[r²SCAN] LaScIr (space group P4/nmm): density = 8.73 g cm⁻³
[r²SCAN] Ba2Sr (space group I4/mmm): density = 3.13 g cm⁻³
[r²SCAN] Mg3Sn5 (space group P4/mmm): density = 5.66 g cm⁻³
[r²SCAN] SrLa2Au2 (space group P4/mbm) (remark: elastically unstable): density = 8.36 g cm⁻³
[r²SCAN+rVV10] PbTe2 (space group Pnnm) (remark: elastically unstable): density = 6.68 g cm⁻³
[r²SCAN] ScIn8 (space group I4/mmm) (remark: elastically unstable): density = 7.17 g cm⁻³
[r²SCAN] Zn2Pt3O8 (space group C2/m) (remark: elastically unstable): density = 9.32 g cm⁻³
[r²SCAN] La2Pt4InSn3 (space group P-4m2): density = 11.2 g cm⁻³